Compound & Symmetry & System & Theory & Remark & Result \\
\hline
Sr3Hg2SnGe (strontium mercury tin germanide) & C2/c & - & DFT-r2SCAN & - & electronic DOS in a window of about ±0.4 eV centered on the Fermi energy 0.532 states/eV per atom \\
EuAgP (europium silver phosphide) & P63/mmc & Sb on the P site, substitution level 1/8 & DFT-PBEsol & - & electronic DOS in a window of about ±0.4 eV centered on the Fermi energy 2.275 states/eV per atom; spin polarization ratio near the Fermi energy 97.20 %; total spin moment m_s of the cell 56 μ_B; max. atomic spin moment m_s 6.822 μ_B \\
Y4FeGe8 & Pmm2 & Si substituting for Ge (site 1 of 8), 1 in 16 & DFT-PBEsol & - & electronic DOS in a window of about ±0.4 eV centered on the Fermi energy 0.560 states/eV per atom; spin polarization ratio near the Fermi energy -8.75 %; total spin moment m_s of the cell 1.59 μ_B; max. atomic spin moment m_s 0.686 μ_B \\
CeNbO4 & C2/c & - & DFT-r2SCAN & - & electronic DOS in a window of about ±0.4 eV centered on the Fermi energy 0.187 states/eV per atom; spin polarization ratio near the Fermi energy 86.00 %; max. atomic spin moment m_s 0.935 μ_B \\
La2Ir3ZnGe4 (lanthanum iridium zinc germanide) & C222 & - & DFT-r2SCAN & - & electronic DOS in a window of about ±0.4 eV centered on the Fermi energy 0.557 states/eV per atom \\
Ca2Ru3CoGe4 (calcium ruthenium cobalt germanide) & P-4m2 & neutral antisite Co on the Ru sublattice (site 2 of 3), 30-atom supercell & DFT-HSE06 & - & electronic DOS in a window of about ±0.4 eV centered on the Fermi energy 0.381 states/eV per atom \\
MgSc2ZrO (magnesium scandium zirconium oxide) & P4/mmm & neutral missing Zr atom, 40-atom supercell & DFT-HSE06 & - & electronic DOS in a window of about ±0.4 eV centered on the Fermi energy 0.520 states/eV per atom \\
orthorhombic Cu2GeSe3 & - & Mo on the Cu site, with 25% molybdenum & DFT (LDA) & - & electronic DOS in a window of about ±0.4 eV centered on the Fermi energy 0.349 states/eV per atom \\
CeMnFeGe2 (cerium manganese iron germanide) & I-4m2 & - & DFT-PBEsol & doubtful & electronic DOS in a window of about ±0.4 eV centered on the Fermi energy 2.055 states/eV per atom; spin polarization ratio near the Fermi energy 5.13 % \\
Y8As3Te4S & R-3m & neutral antisite S on the Te sublattice (site 1 of 2), 32-atom supercell & DFT (LDA) & - & electronic DOS in a window of about ±0.4 eV centered on the Fermi energy 0.390 states/eV per atom \\
intermetallic MgScHfFe & P4mm & - & DFT-r2SCAN & - & electronic DOS in a window of about ±0.4 eV centered on the Fermi energy 0.710 states/eV per atom \\
MgIrO4 (magnesium iridium oxide) & Pnc2 & - & DFT-PBEsol & - & electronic DOS in a window of about ±0.4 eV centered on the Fermi energy 0.658 states/eV per atom \\
AlZr3C2 MAX phase & P63/mmc & Ru on the Al site, substitution level 1/6 & DFT-PBEsol & - & electronic DOS in a window of about ±0.4 eV centered on the Fermi energy 0.373 states/eV per atom \\
Ca2RuIr3Si4 (calcium ruthenium iridium silicide) & P-4m2 & Ni on the Ru site, substitution level 1/4 & DFT-r2SCAN & - & electronic DOS in a window of about ±0.4 eV centered on the Fermi energy 0.442 states/eV per atom \\
HfZr3N2 & Cmmm & neutral N vacancy (site 1 of 3), 24-atom cell & BEEF-vdW & - & electronic DOS in a window of about ±0.4 eV centered on the Fermi energy 0.617 states/eV per atom \\
Pd2Cu3 & C2/m & neutral Cu vacancy (site 1 of 2), 30-atom cell & HSE12s & - & electronic DOS in a window of about ±0.4 eV centered on the Fermi energy 0.194 states/eV per atom \\